Relaxed structures from a DFT study of Ti substituting for Co at the Σ3 (112)[1-10] symmetric tilt grain boundary in fluorite CoSi2

They can include metastable forms and reference structures, such as a clean host or a free molecule. Learned potentials proposed many of the starting structures, and made any amorphous part.

A periodic cell (Co65Si132Ti), relaxed in r2SCAN with the first 27 atoms held:
198
Lattice="11.276 0 0 0 9.2068 0 0 0 24.1439" pbc="T T T"
Si 0.94 2.665 0.966
Si 4.698 2.665 0.966
Si 8.457 2.665 0.966
Co 0.94 4.941 1.145
Co 4.698 4.941 1.145
Co 8.457 4.941 1.145
Si 0.94 7.253 1.174
Si 4.698 7.253 1.174
Si 8.457 7.253 1.174
Si 0.94 2.049 22.768
Si 4.698 2.049 22.768
Si 8.457 2.049 22.768
Si 0.94 6.707 22.861
Si 4.698 6.707 22.861
Si 8.457 6.707 22.861
Co 0.94 4.336 22.952
Co 4.698 4.336 22.952
Co 8.457 4.336 22.952
Si 2.819 5.311 23.992
Si 6.578 5.311 23.992
Si 10.336 5.311 23.992
Co 2.819 7.699 24.004
Co 6.578 7.699 24.004
Co 10.336 7.699 24.004
Si 2.819 0.884 24.141
Si 6.578 0.884 24.141
Si 10.336 0.884 24.141
Co 2.82 1.849 2
Co 6.575 1.848 1.998
Co 10.338 1.846 1.999
Si 2.817 8.72 2.089
Si 6.575 8.718 2.094
Si 10.336 8.718 2.089
Si 2.818 4.175 2.206
Si 6.577 4.172 2.206
Si 10.337 4.172 2.202
Si 0.942 1.128 3.194
Si 4.697 1.126 3.192
Si 8.454 1.125 3.178
Co 0.94 8.049 3.241
Co 8.457 8.046 3.248
Si 0.94 5.71 3.256
Si 4.696 5.71 3.263
Si 8.456 5.71 3.263
Co 4.692 8.048 3.251
Si 2.82 2.623 4.248
Si 6.571 2.616 4.249
Si 10.343 2.619 4.246
Co 2.818 4.935 4.342
Co 6.577 4.934 4.346
Co 10.337 4.931 4.336
Si 2.813 7.246 4.346
Si 6.575 7.242 4.34
Si 10.338 7.243 4.339
Co 8.459 1.872 5.331
Co 0.948 1.883 5.363
Co 4.689 1.87 5.359
Si 0.939 4.181 5.422
Si 4.698 4.17 5.417
Si 8.459 4.169 5.412
Si 0.936 8.783 5.388
Si 4.687 8.769 5.419
Si 8.46 8.771 5.415
Si 6.583 1.106 6.427
Si 10.325 1.103 6.413
Si 2.823 1.121 6.457
Si 2.821 5.686 6.491
Si 6.576 5.698 6.51
Si 10.331 5.685 6.486
Co 2.791 7.998 6.529
Co 6.574 8.006 6.508
Co 10.347 7.996 6.514
Si 0.956 2.642 7.535
Si 4.692 2.625 7.538
Si 8.466 2.63 7.515
Co 0.935 4.942 7.615
Co 4.696 4.922 7.606
Co 8.463 4.934 7.599
Si 0.916 7.212 7.584
Si 4.712 7.218 7.585
Si 8.448 7.225 7.575
Co 10.334 1.836 8.599
Co 6.607 1.869 8.608
Si 2.801 8.718 8.581
Si 10.335 8.74 8.625
Si 6.601 8.753 8.642
Co 2.817 1.831 8.694
Si 10.321 4.139 8.669
Si 2.823 4.159 8.653
Si 6.588 4.172 8.677
Si 0.84 1.069 9.609
Si 4.82 1.122 9.637
Si 8.458 1.091 9.684
Si 0.9 5.603 9.744
Si 4.708 5.646 9.762
Si 8.468 5.629 9.761
Co 4.671 8.001 9.802
Co 8.505 8 9.805
Si 2.735 7.146 10.738
Si 6.594 7.182 10.682
Si 10.438 7.212 10.688
Si 6.608 2.538 10.794
Si 10.315 2.528 10.772
Si 2.824 2.775 10.8
Ti 2.83 0.352 10.944
Co 6.588 4.9 10.884
Co 10.345 4.894 10.883
Co 2.775 4.971 10.886
Co 0.901 1.48 11.899
Si 4.726 3.994 11.943
Si 8.462 3.95 11.946
Co 4.699 1.626 11.96
Co 8.474 1.587 11.96
Si 0.895 3.855 12.03
Si 0.844 8.308 12.032
Si 8.452 8.409 12.034
Si 4.845 8.372 12.086
Si 2.822 6.51 13.137
Si 6.591 6.595 13.06
Si 10.313 6.564 13.079
Si 2.765 1.991 13.255
Si 6.593 2.025 13.268
Si 10.354 2.026 13.264
Co 2.829 4.267 13.252
Co 6.578 4.346 13.261
Co 10.318 4.341 13.277
Co 0.925 7.383 14.095
Co 4.714 7.413 14.093
Co 8.456 7.439 14.06
Si 0.914 0.497 14.181
Si 4.702 0.543 14.194
Si 8.46 0.551 14.163
Si 0.946 5.068 14.309
Si 4.691 5.083 14.312
Si 8.449 5.096 14.317
Co 2.804 1.184 15.326
Co 6.581 1.206 15.336
Co 10.332 1.202 15.334
Si 2.816 8.113 15.268
Si 6.586 8.13 15.287
Si 10.332 8.121 15.283
Si 2.82 3.516 15.371
Si 6.573 3.537 15.364
Si 10.33 3.532 15.373
Si 0.934 6.609 16.343
Si 4.699 6.617 16.341
Si 8.456 6.629 16.332
Si 0.935 1.983 16.436
Si 4.691 1.988 16.433
Si 8.455 2 16.441
Co 0.94 4.292 16.438
Co 4.695 4.3 16.442
Co 8.45 4.312 16.447
Co 2.817 7.354 17.431
Co 6.58 7.354 17.437
Co 10.331 7.354 17.439
Si 2.816 0.45 17.496
Si 6.578 0.454 17.498
Si 10.333 0.451 17.498
Si 2.816 5.051 17.51
Si 6.57 5.053 17.517
Si 10.339 5.053 17.512
Si 0.938 8.117 18.524
Si 4.697 8.119 18.523
Si 8.456 8.121 18.529
Co 0.937 1.21 18.602
Co 4.695 1.211 18.598
Co 8.456 1.213 18.603
Si 0.939 3.51 18.594
Si 4.696 3.511 18.595
Si 8.454 3.514 18.596
Si 2.819 6.569 19.607
Si 6.577 6.569 19.611
Si 10.336 6.569 19.611
Si 2.816 1.972 19.689
Si 6.574 1.972 19.689
Si 10.335 1.971 19.691
Co 2.817 4.264 19.685
Co 6.575 4.263 19.688
Co 10.336 4.262 19.684
Si 0.941 0.437 20.733
Si 4.699 0.438 20.731
Si 8.457 0.437 20.733
Si 0.938 5.044 20.746
Si 4.696 5.045 20.747
Si 8.456 5.045 20.746
Co 0.941 7.337 20.691
Co 4.698 7.337 20.69
Co 8.458 7.336 20.692
Si 2.82 8.108 21.722
Si 6.578 8.107 21.722
Si 10.338 8.108 21.722
Si 2.819 3.575 21.839
Si 6.578 3.575 21.841
Si 10.337 3.576 21.839
Co 2.82 1.178 21.912
Co 6.578 1.178 21.912
Co 10.337 1.178 21.913

A periodic cell (Co65Si132Ti), relaxed in r2SCAN with the first 27 atoms held:
198
Lattice="11.276 0 0 0 9.2068 0 0 0 24.1439" pbc="T T T"
Si 0.94 2.665 0.966
Si 4.698 2.665 0.966
Si 8.457 2.665 0.966
Co 0.94 4.941 1.145
Co 4.698 4.941 1.145
Co 8.457 4.941 1.145
Si 0.94 7.253 1.174
Si 4.698 7.253 1.174
Si 8.457 7.253 1.174
Si 0.94 2.049 22.768
Si 4.698 2.049 22.768
Si 8.457 2.049 22.768
Si 0.94 6.707 22.861
Si 4.698 6.707 22.861
Si 8.457 6.707 22.861
Co 0.94 4.336 22.952
Co 4.698 4.336 22.952
Co 8.457 4.336 22.952
Si 2.819 5.311 23.992
Si 6.578 5.311 23.992
Si 10.336 5.311 23.992
Co 2.819 7.699 24.004
Co 6.578 7.699 24.004
Co 10.336 7.699 24.004
Si 2.819 0.884 24.141
Si 6.578 0.884 24.141
Si 10.336 0.884 24.141
Co 2.819 1.849 1.994
Co 10.335 1.848 1.994
Co 6.577 1.85 1.993
Si 2.818 8.72 2.089
Si 6.575 8.721 2.089
Si 10.334 8.72 2.09
Si 2.819 4.173 2.201
Si 6.577 4.173 2.2
Si 10.336 4.171 2.199
Si 0.938 1.123 3.173
Si 4.697 1.125 3.176
Si 8.453 1.124 3.176
Co 0.938 8.049 3.24
Co 4.696 8.049 3.241
Co 8.453 8.048 3.241
Si 0.938 5.713 3.264
Si 4.695 5.713 3.264
Si 8.454 5.713 3.263
Si 2.818 2.618 4.239
Si 6.575 2.618 4.238
Si 10.333 2.618 4.239
Co 2.816 4.932 4.337
Co 6.575 4.934 4.336
Co 10.334 4.931 4.335
Si 2.816 7.241 4.336
Si 6.574 7.244 4.338
Si 10.333 7.24 4.33
Co 0.937 1.867 5.326
Co 4.698 1.869 5.332
Co 8.452 1.867 5.33
Si 0.936 4.167 5.404
Si 4.696 4.17 5.403
Si 8.454 4.167 5.402
Si 0.938 8.768 5.41
Si 4.693 8.771 5.409
Si 8.451 8.769 5.408
Si 2.815 1.093 6.407
Si 6.575 1.099 6.422
Si 10.332 1.093 6.406
Si 2.813 5.7 6.499
Si 6.572 5.704 6.496
Si 10.33 5.699 6.498
Co 2.816 7.997 6.506
Co 6.568 8.004 6.508
Co 10.334 7.995 6.497
Si 0.932 2.631 7.502
Si 4.696 2.64 7.503
Si 8.446 2.633 7.504
Co 0.933 4.937 7.585
Co 4.697 4.944 7.584
Co 8.448 4.936 7.58
Si 0.936 7.234 7.6
Si 4.69 7.237 7.601
Si 8.451 7.231 7.578
Co 2.815 1.856 8.562
Co 6.571 1.864 8.593
Co 10.325 1.856 8.565
Si 2.813 4.149 8.639
Si 10.329 4.154 8.648
Si 2.809 8.761 8.64
Si 6.562 8.765 8.638
Si 10.331 8.772 8.62
Si 6.572 4.156 8.652
Si 0.932 1.073 9.615
Si 4.687 1.099 9.607
Si 8.453 1.09 9.629
Si 4.696 5.618 9.741
Si 8.432 5.607 9.739
Si 0.942 5.609 9.751
Co 0.934 8.015 9.822
Co 4.681 8.025 9.839
Co 8.441 8.012 9.789
Si 10.322 7.133 10.576
Si 2.809 2.479 10.718
Si 10.331 2.488 10.704
Si 2.799 7.124 10.67
Si 6.573 7.147 10.686
Si 6.576 2.491 10.765
Co 2.824 4.838 10.844
Co 6.563 4.858 10.862
Co 10.319 4.861 10.866
Co 4.684 1.48 11.892
Co 8.457 1.535 11.919
Co 0.94 1.555 11.87
Si 0.917 3.864 11.933
Si 4.652 3.855 11.917
Si 8.514 3.877 11.947
Si 8.447 8.356 12.025
Si 4.705 8.319 12.057
Si 0.933 8.15 12.182
Si 10.337 6.703 12.874
Si 2.768 6.628 13.047
Si 6.547 6.57 13.035
Si 6.549 1.967 13.213
Si 2.835 2.058 13.204
Si 10.337 2.111 13.185
Co 6.538 4.259 13.176
Co 2.83 4.367 13.237
Co 10.38 4.449 13.314
Si 0.944 0.574 14.025
Si 4.689 0.529 14.129
Si 8.437 0.546 14.115
Co 4.663 7.383 14.075
Co 8.441 7.391 14.06
Si 8.278 5.031 14.211
Si 1.095 4.984 14.287
Si 4.714 5.048 14.285
Si 10.277 8.266 15.239
Co 2.783 1.156 15.273
Co 6.568 1.186 15.303
Co 10.362 1.19 15.264
Si 6.561 3.503 15.334
Ti 10.323 5.861 15.302
Si 2.875 8.124 15.292
Si 6.54 8.123 15.252
Si 10.347 3.388 15.38
Si 2.835 3.491 15.356
Si 4.709 6.594 16.345
Si 0.958 1.978 16.432
Si 4.685 1.967 16.411
Si 8.437 1.982 16.41
Co 0.936 4.288 16.446
Co 4.701 4.28 16.422
Co 8.469 4.316 16.398
Si 1.089 6.619 16.41
Si 8.292 6.66 16.389
Co 10.346 7.326 17.379
Co 2.841 7.364 17.443
Si 10.336 0.447 17.482
Si 2.831 0.463 17.485
Si 6.566 0.464 17.488
Si 2.837 5.028 17.524
Si 6.567 5.036 17.508
Co 6.546 7.371 17.457
Si 10.338 4.968 17.639
Si 0.929 8.123 18.542
Si 4.692 8.136 18.545
Si 8.466 8.127 18.529
Co 0.936 1.21 18.587
Co 4.692 1.227 18.591
Co 8.465 1.216 18.576
Si 0.956 3.5 18.607
Si 4.702 3.514 18.59
Si 8.441 3.508 18.58
Si 2.829 6.567 19.619
Si 6.57 6.57 19.618
Si 10.338 6.578 19.608
Si 2.816 1.97 19.691
Si 6.578 1.97 19.68
Si 10.335 1.959 19.696
Co 10.333 4.245 19.715
Co 2.822 4.264 19.689
Co 6.581 4.268 19.68
Si 0.942 0.435 20.729
Si 4.7 0.444 20.729
Si 8.456 0.44 20.722
Si 4.701 5.047 20.75
Co 0.94 7.332 20.687
Co 4.697 7.343 20.7
Co 8.464 7.338 20.682
Si 0.943 5.042 20.759
Si 8.452 5.044 20.758
Si 2.816 8.11 21.725
Si 6.584 8.111 21.723
Si 10.339 8.105 21.724
Si 2.822 3.575 21.844
Si 6.578 3.576 21.838
Co 2.818 1.178 21.911
Co 6.58 1.181 21.907
Co 10.337 1.169 21.912
Si 10.336 3.569 21.859

A periodic cell (Co65Si132Ti), relaxed in r2SCAN with the first 27 atoms held:
198
Lattice="11.276 0 0 0 9.2068 0 0 0 24.1439" pbc="T T T"
Si 0.94 2.665 0.966
Si 4.698 2.665 0.966
Si 8.457 2.665 0.966
Co 0.94 4.941 1.145
Co 4.698 4.941 1.145
Co 8.457 4.941 1.145
Si 0.94 7.253 1.174
Si 4.698 7.253 1.174
Si 8.457 7.253 1.174
Si 0.94 2.049 22.768
Si 4.698 2.049 22.768
Si 8.457 2.049 22.768
Si 0.94 6.707 22.861
Si 4.698 6.707 22.861
Si 8.457 6.707 22.861
Co 0.94 4.336 22.952
Co 4.698 4.336 22.952
Co 8.457 4.336 22.952
Si 2.819 5.311 23.992
Si 6.578 5.311 23.992
Si 10.336 5.311 23.992
Co 2.819 7.699 24.004
Co 6.578 7.699 24.004
Co 10.336 7.699 24.004
Si 2.819 0.884 24.141
Si 6.578 0.884 24.141
Si 10.336 0.884 24.141
Co 2.818 1.841 1.998
Co 6.575 1.839 2.002
Co 10.34 1.84 2.005
Si 2.818 8.709 2.087
Si 6.576 8.71 2.092
Si 10.338 8.711 2.092
Si 2.819 4.164 2.202
Si 6.579 4.159 2.197
Si 10.335 4.159 2.196
Si 0.941 1.109 3.194
Si 4.693 1.103 3.179
Si 8.456 1.109 3.181
Co 0.942 8.033 3.246
Co 4.696 8.025 3.246
Co 8.456 8.036 3.245
Si 0.943 5.696 3.261
Si 4.697 5.694 3.259
Si 8.455 5.693 3.263
Si 2.815 2.593 4.232
Si 6.572 2.581 4.252
Si 10.34 2.587 4.26
Co 2.82 4.916 4.346
Co 6.575 4.901 4.334
Co 10.337 4.909 4.327
Si 6.579 7.212 4.327
Si 10.335 7.215 4.328
Si 2.816 7.229 4.352
Co 0.954 1.829 5.373
Co 4.677 1.813 5.352
Co 8.453 1.825 5.353
Si 0.924 4.13 5.378
Si 4.707 4.137 5.386
Si 8.463 4.123 5.386
Si 0.936 8.723 5.409
Si 4.702 8.715 5.406
Si 8.457 8.723 5.422
Si 6.595 1.03 6.438
Si 10.327 1.043 6.429
Si 2.8 1.058 6.47
Si 6.578 5.637 6.493
Si 10.345 5.647 6.494
Si 2.823 5.677 6.491
Co 6.573 7.931 6.51
Co 10.343 7.949 6.504
Co 2.818 7.991 6.551
Si 4.689 2.516 7.426
Si 0.942 2.53 7.546
Si 8.47 2.536 7.548
Co 0.932 4.834 7.572
Co 4.691 4.82 7.6
Co 8.488 4.867 7.572
Si 0.924 7.138 7.582
Si 4.704 7.142 7.567
Si 8.467 7.164 7.582
Si 2.728 4.108 8.546
Co 6.531 1.773 8.639
Co 10.368 1.759 8.634
Si 6.696 4.125 8.575
Si 10.331 4.081 8.672
Si 2.787 8.671 8.69
Si 6.593 8.664 8.656
Si 10.326 8.65 8.66
Si 0.934 0.956 9.701
Si 8.476 0.977 9.701
Si 4.699 5.71 9.724
Si 4.703 0.848 9.754
Ti 4.715 3.273 9.821
Si 0.931 5.537 9.768
Si 8.462 5.546 9.775
Co 0.945 7.884 9.796
Co 4.663 7.899 9.806
Co 8.448 7.897 9.803
Si 6.589 7.08 10.744
Si 10.332 7.081 10.71
Si 2.69 2.254 10.803
Si 10.338 2.434 10.796
Co 2.842 4.663 10.761
Co 6.542 4.761 10.835
Si 2.788 7.009 10.771
Si 6.736 2.333 10.87
Co 10.337 4.793 10.869
Co 0.919 1.51 11.978
Co 4.707 1.526 11.982
Co 8.501 1.543 11.995
Si 0.938 3.893 11.991
Si 8.454 3.924 11.982
Si 0.918 8.372 12.036
Si 4.712 8.397 12.049
Si 8.472 8.405 12.027
Si 4.705 3.829 12.255
Si 6.57 6.697 13.136
Si 10.335 6.683 13.099
Si 2.814 6.708 13.17
Si 2.82 2.114 13.275
Si 6.581 2.108 13.3
Si 10.355 2.1 13.284
Co 2.794 4.447 13.268
Co 6.603 4.439 13.299
Co 10.336 4.413 13.272
Co 0.921 7.492 14.12
Co 4.698 7.506 14.129
Co 8.461 7.494 14.1
Si 0.94 0.597 14.183
Si 4.696 0.604 14.185
Si 8.465 0.601 14.185
Si 0.918 5.162 14.315
Si 4.693 5.191 14.325
Si 8.482 5.162 14.325
Co 2.815 1.287 15.334
Co 6.581 1.277 15.344
Co 10.341 1.27 15.35
Si 2.809 8.207 15.3
Si 6.587 8.2 15.297
Si 10.329 8.197 15.302
Si 2.811 3.616 15.373
Si 6.587 3.608 15.392
Si 10.335 3.6 15.377
Si 0.939 2.06 16.445
Si 4.698 2.058 16.439
Si 8.462 2.057 16.446
Co 4.697 4.37 16.441
Si 0.936 6.685 16.357
Si 4.697 6.691 16.365
Si 8.456 6.686 16.352
Co 0.936 4.371 16.453
Co 8.463 4.37 16.463
Si 2.818 0.511 17.495
Si 6.577 0.507 17.502
Si 10.336 0.506 17.506
Si 2.819 5.111 17.522
Si 6.577 5.11 17.524
Si 10.34 5.112 17.528
Co 2.817 7.414 17.453
Co 6.579 7.412 17.453
Co 10.333 7.412 17.457
Si 0.939 8.167 18.541
Si 4.698 8.17 18.538
Si 8.456 8.167 18.542
Co 0.941 1.258 18.606
Co 4.697 1.261 18.602
Co 8.455 1.257 18.607
Si 0.939 3.558 18.597
Si 4.697 3.562 18.591
Si 8.456 3.555 18.603
Si 2.818 6.604 19.615
Si 6.578 6.604 19.616
Si 10.336 6.603 19.619
Si 2.82 2.007 19.696
Si 6.575 2.007 19.696
Si 10.336 2.006 19.696
Co 2.819 4.298 19.688
Co 6.575 4.297 19.689
Co 10.336 4.296 19.691
Si 0.941 0.461 20.73
Si 4.699 0.462 20.729
Si 8.457 0.459 20.731
Co 0.941 7.361 20.699
Co 4.699 7.361 20.697
Co 8.457 7.359 20.7
Si 0.94 5.069 20.754
Si 4.697 5.069 20.754
Si 8.456 5.068 20.755
Si 2.821 8.126 21.729
Si 6.578 8.125 21.729
Si 10.338 8.125 21.73
Si 2.819 3.589 21.837
Si 6.577 3.588 21.839
Si 10.337 3.588 21.84
Co 2.819 1.192 21.912
Co 6.578 1.192 21.912
Co 10.337 1.192 21.911

A slab (Co65Si132Ti), relaxed in r2SCAN with the first 27 atoms held:
198
Lattice="11.276 0 0 0 9.2068 0 0 0 36.63" pbc="T T F"
Si 0.942 2.056 15.955
Si 4.701 2.056 15.955
Si 8.459 2.056 15.955
Co 0.942 4.343 16.138
Co 4.701 4.343 16.138
Co 8.459 4.343 16.138
Si 0.942 6.712 16.061
Si 4.701 6.712 16.061
Si 8.459 6.712 16.061
Si 2.821 5.323 17.182
Si 6.58 5.323 17.182
Si 10.339 5.323 17.182
Co 2.821 7.716 17.198
Co 6.58 7.716 17.198
Co 10.339 7.716 17.198
Si 2.821 0.9 17.333
Si 6.58 0.9 17.333
Si 10.339 0.9 17.333
Si 0.942 2.677 18.299
Si 4.701 2.677 18.299
Si 8.459 2.677 18.299
Co 0.942 4.953 18.475
Co 4.701 4.953 18.475
Co 8.459 4.953 18.475
Si 0.942 7.269 18.515
Si 4.701 7.269 18.515
Si 8.459 7.269 18.515
Co 6.618 4.231 6.46
Co 10.373 4.216 6.49
Si 6.603 6.462 6.546
Si 10.315 6.458 6.535
Si 2.782 6.631 6.501
Ti 4.737 2.62 7.237
Si 4.669 5.054 7.291
Si 4.682 0.2 7.363
Si 0.927 5.029 7.448
Co 4.681 7.24 7.402
Co 0.928 7.312 7.402
Co 8.451 7.295 7.428
Si 0.93 0.372 7.522
Si 8.472 0.356 7.525
Si 8.501 4.975 7.459
Co 2.845 1.223 8.413
Co 6.559 1.21 8.407
Si 2.7 3.507 8.448
Co 10.341 1.225 8.462
Si 2.809 8.121 8.516
Si 6.571 8.105 8.488
Si 10.335 8.119 8.495
Si 6.707 3.51 8.566
Si 10.332 3.472 8.584
Co 4.684 4.196 9.484
Si 0.962 1.948 9.593
Si 8.45 1.937 9.592
Co 0.96 4.274 9.611
Si 4.696 6.514 9.573
Si 0.936 6.569 9.58
Si 8.464 6.553 9.592
Si 4.704 1.889 9.671
Co 8.479 4.261 9.664
Si 2.813 0.435 10.634
Si 6.59 0.428 10.629
Si 10.341 0.451 10.639
Co 2.831 7.323 10.649
Co 6.561 7.32 10.636
Si 2.858 5.01 10.665
Si 6.543 5.013 10.659
Si 10.36 5.035 10.689
Co 10.344 7.345 10.653
Si 4.697 3.501 11.724
Si 0.95 8.103 11.728
Si 4.699 8.092 11.734
Si 8.451 8.096 11.718
Co 0.948 1.188 11.764
Co 4.704 1.179 11.769
Co 8.454 1.183 11.764
Si 0.94 3.488 11.771
Si 8.466 3.479 11.801
Co 2.83 4.242 12.846
Co 6.565 4.244 12.843
Si 2.821 6.548 12.813
Si 6.578 6.55 12.81
Si 10.337 6.551 12.817
Si 2.824 1.946 12.866
Si 6.58 1.945 12.865
Si 10.339 1.946 12.857
Co 10.347 4.247 12.87
Si 0.942 0.435 13.912
Si 4.701 0.433 13.917
Si 8.459 0.432 13.912
Si 0.954 5.035 13.923
Si 4.698 5.034 13.923
Si 8.453 5.031 13.92
Co 0.941 7.328 13.891
Co 4.701 7.326 13.895
Co 8.457 7.325 13.888
Si 2.822 8.106 14.908
Si 6.58 8.106 14.908
Si 10.338 8.108 14.91
Si 2.823 3.574 15.018
Si 6.578 3.575 15.017
Si 10.339 3.575 15.029
Co 2.822 1.177 15.101
Co 6.58 1.178 15.1
Co 10.338 1.181 15.096
Co 2.822 1.868 19.336
Co 6.579 1.869 19.336
Co 10.339 1.869 19.336
Si 2.821 8.741 19.431
Si 6.58 8.741 19.431
Si 10.339 8.741 19.431
Si 2.821 4.192 19.541
Si 6.58 4.192 19.542
Si 10.338 4.192 19.542
Si 0.942 1.147 20.528
Si 4.7 1.146 20.529
Si 8.459 1.147 20.528
Si 0.942 5.734 20.593
Si 4.701 5.733 20.593
Si 8.46 5.733 20.593
Co 0.942 8.069 20.587
Co 4.701 8.069 20.587
Co 8.459 8.069 20.587
Si 2.822 2.644 21.592
Si 6.581 2.645 21.592
Si 10.339 2.645 21.592
Co 2.821 4.963 21.675
Co 6.58 4.963 21.675
Co 10.338 4.963 21.675
Si 2.821 7.269 21.681
Si 6.58 7.269 21.681
Si 10.338 7.269 21.681
Co 0.942 1.9 22.687
Co 4.701 1.9 22.688
Co 8.46 1.9 22.688
Si 0.941 4.193 22.744
Si 4.699 4.193 22.744
Si 8.458 4.193 22.744
Si 0.942 8.809 22.756
Si 4.701 8.808 22.757
Si 8.46 8.809 22.756
Si 2.82 1.142 23.799
Si 6.579 1.142 23.799
Si 10.338 1.142 23.799
Si 2.824 5.733 23.841
Si 6.582 5.733 23.842
Si 10.341 5.733 23.842
Co 2.821 8.043 23.846
Co 6.58 8.043 23.846
Co 10.338 8.043 23.846
Si 0.944 2.655 24.879
Si 4.702 2.655 24.879
Si 8.461 2.655 24.879
Co 4.703 4.95 24.911
Co 0.945 4.95 24.91
Co 8.462 4.95 24.911
Si 0.941 7.252 24.913
Si 4.7 7.252 24.913
Si 8.459 7.252 24.913
Co 2.823 1.886 25.983
Co 6.582 1.886 25.983
Co 10.34 1.886 25.983
Si 2.823 4.196 26.006
Si 6.582 4.196 26.006
Si 10.341 4.196 26.006
Si 2.821 8.789 26.012
Si 6.58 8.789 26.012
Si 10.339 8.789 26.012
Si 0.943 1.136 27.055
Si 4.701 1.136 27.055
Si 8.46 1.136 27.055
Si 0.946 5.713 27.058
Si 4.705 5.713 27.058
Si 8.463 5.713 27.058
Co 0.94 8.014 27.099
Co 4.699 8.014 27.098
Co 8.457 8.014 27.099
Si 2.825 2.678 28.141
Si 6.584 2.678 28.141
Si 10.343 2.678 28.141
Co 2.825 4.984 28.183
Co 6.584 4.984 28.183
Co 10.343 4.984 28.183
Si 2.819 7.226 28.188
Si 6.577 7.226 28.188
Si 10.336 7.226 28.188
Si 0.946 4.136 29.139
Si 4.704 4.136 29.139
Si 8.463 4.136 29.139
Si 0.949 8.848 29.145
Si 4.708 8.848 29.145
Si 8.467 8.848 29.145
Co 0.947 1.869 29.246
Co 4.706 1.868 29.246
Co 8.464 1.868 29.246
Si 2.827 1.103 30.135
Si 6.586 1.103 30.135
Si 10.344 1.103 30.135
